DFT results

VASP (PBEsol, Makov-Payne) run on vacancy on a four-coordinated site in HfO₂ for Δμ(O) = −1 eV finished: relaxation energy of the first electron = 1.11 eV, optical depth of the first electron = 2.94 eV, binding energy = 0.000 eV
Our DFT code (r²SCAN, Freysoldt) run on Ga–VO–La complex (threefold O site) in ZrO₂ at Δμ(O) = −2 eV finished: relaxation energy of the first electron = 1.21 eV, optical depth of the first electron = 1.72 eV, binding energy = 2.49 eV